Calculated properties

With ωB97X-D3(BJ), we obtain for gaseous MoCp2H2⁻ (doublet, anion of: bis(cyclopentadienyl)dihydridomolybdenum) (remark: the ion is at best metastable) a Mo partial atomic charge (Hirshfeld) of 0.32 e, a least positive Hirshfeld charge on one cyclopentadienyl ligand of -0.55 e, a most positive Hirshfeld charge on one cyclopentadienyl ligand of -0.43 e, a partial charge (Hirshfeld) per terminal H on the central Mo of -0.17 e, a Hirshfeld spin population ρ_spin(Mo) of 0.67 and a lowest Hirshfeld spin population on one cyclopentadienyl ligand of 0.08. With ωB97X-D3(BJ), we obtain for gaseous MoCl3(OtBu)⁻ (quartet, anion of: (tert-butoxo)trichloromolybdenum) a Mo partial atomic charge (Hirshfeld) of 0.50 e, a lowest Hirshfeld partial charge on any Cl atom of -0.43 e, a maximum Hirshfeld partial charge among the Cl atoms of -0.35 e, a net charge on the t-BuO group from Hirshfeld population analysis of -0.34 e, a Hirshfeld spin population ρ_spin(Mo) of 2.49 and a lowest Hirshfeld spin population among the chlorine atoms of 0.11. With ωB97X-D3(BJ), we obtain for gaseous MoCl4⁻ (quartet, anion of: molybdenum tetrachloride) a Mo partial atomic charge (Hirshfeld) of 0.42 e, a Hirshfeld (stockholder) charge of each Cl atom of -0.35 e, a Hirshfeld spin population ρ_spin(Mo) of 2.49 and a per-atom Cl Hirshfeld spin population of 0.13. Calculations on gaseous MoF3Cl⁺ (doublet, cation of: chlorotrifluoromolybdenum) with ωB97X-D3(BJ) yield a Mo partial atomic charge (Hirshfeld) of 1.20 e, a lowest Hirshfeld partial charge on any F atom of -0.11 e, a maximum Hirshfeld partial charge among the F atoms of -0.10 e, a Cl partial atomic charge (Hirshfeld) of 0.11 e, a Hirshfeld spin population ρ_spin(Mo) of 0.76 and a lowest Hirshfeld spin population among the fluorine atoms of 0.03.